Formula	Space group	Method	Result
intermetallic V₂FePd	P4/mmm, no. 123	DFT-r2SCAN	resistivity times mean free path along worst axis 35.5 ×10⁻¹⁶ Ω m²
SrAl₂TeO₆	C2/c, no. 15	DFT-r2SCAN	elastic constant (C44) 47.9 GPa; elastic constant (C55) 53.5 GPa; elastic constant (C66) 64.2 GPa; elastic constant (C15) 25.9 GPa; elastic constant (C25) -2.6 GPa; elastic constant (C35) 25.5 GPa
uranium niobium oxide UNb₂O₆	C2/m, no. 12	r2SCAN+U	computed least direct gap 1.10 eV; computed band gap with spin-orbit coupling 1.05 eV
intermetallic Sr₅Al	P4/mmm, no. 123	DFT-r2SCAN	computed band gap 0.0 eV